Calculated properties

With PET-OMat-S (machine-learned potential), we obtain for Nb substituting for Ta in TaMoS4 in P-6m2 (1 in 4) (remark: doubtful: it includes the strain energy of another functional's geometry) a substitution energy E$_{sub}$ of 0.12 eV.

Calculations on neutral tin on the cadmium site (SnCd) in CdSn$_2$Te$_3$ in P$\bar{3}$m1 (24-atom supercell) with DFT (r2SCAN) (remark: doubtful) yield a mean density of states in a window of roughly ±0.4 eV centred on E$_F$ of 0.142 states/eV per atom.

With DFT (LDA), we obtain for PdAs$_2$ in C2/c a direction-averaged hole mass m$_h$ (harmonic mean) of 0.193 m_0, a VRH shear modulus G of 46.37 GPa, a polycrystalline Young's modulus (Hill) of 120.0 GPa, a ν$_H$ of 0.294, a polycrystalline longitudinal sound velocity of 4.588 km/s and a polycrystalline transverse sound velocity of 2.478 km/s.

With DFT (PBEsol), we obtain for Fe$_2$Pt$_3$Ni$_3$ in Pmm2 an a of 3.644 Å, a unit cell dimension b of 5.292 Å and a unit-cell edge length c of 5.242 Å.

With DFT (LDA), we obtain for the (010) surface of Hf2Ti7 in Amm2 (6.8 Å film) a mean density of states in a window of roughly ±0.2 eV centred on E$_F$ of 1.955 states/eV per atom.

Calculations on the (100) V$_3$B$_2$ surface in P4/mbm (11.5 Å slab) with optB86b-vdW (remark: doubtful: it includes the strain energy of another functional's geometry) yield a specific surface energy of 4.31 J/m^2.

Calculations on the neutral tin vacancy (VSn) (next to 4 Ge) in Sn$_2$SiGe$_7$ in Cm (30-atom cell, chemical potentials of the pure elements) with DFT (PBEsol) yield a defect formation enthalpy ΔH$_f$ of 2.28 eV.

Calculations on Hf$_2$VC$_3$ in Immm with PET-OMat-S (machine-learned potential) yield a volume of 11.4 Å³ per atom.

Calculations on the (0001) corundum-type In$_2$O$_3$ surface (9.7 Å slab) with DFT (PBEsol) yield an E$_{vac}$ − E$_{CBM}$ of 5.11 eV. When In2O3 (Ia-3) is measured, the electron affinity is 4.5 eV.

With PET-OMAD-S (machine-learned potential), we obtain for ZrHfCN in I$\bar{4}$m2 a B$_0$ of 236 GPa.

With LAK, we obtain for a (11$\bar{2}$0)-oriented film of RbSrCO$_3$F (thickness ~8 Å, S replacing the outermost O atoms) a theoretical E$_g$ (direct) of 3.545 eV.

With PET-OMat-S+D3(BJ) (machine-learned potential), we obtain for an isolated sheet of BiSbSeTe$_2$ in R3m (2-layer stack) a cleavage energy of 0.40 J/m^2.

With MACE-MPA-0 (machine-learned potential), we obtain for CoZnTe$_2$ in R3m a c$_{44}$ of 16.69 GPa, a ν$_H$ of 0.319, a polycrystalline longitudinal sound velocity of 3.289 km/s, a polycrystalline transverse sound velocity of 1.696 km/s and a θ$_D$ from elastic constants of 189.4 K.

With DFT (PBE), we obtain for WZrSeTe$_3$ in P3m1 a mean density of states in a window of roughly ±0.4 eV centred on E$_F$ of 0.433 states/eV per atom.

Calculations on the (110) Zr$_5$Te$_4$ surface in I4/m (7.6 Å slab) with DFT (PBEsol) yield a mean density of states in a window of roughly ±0.2 eV centred on E$_F$ of 0.481 states/eV per atom.

Calculations on the (110) surface of PtNiSi in F-43m (9.7 Å film) with DFT (LDA) yield a mean density of states in a window of roughly ±0.2 eV centred on E$_F$ of 0.426 states/eV per atom.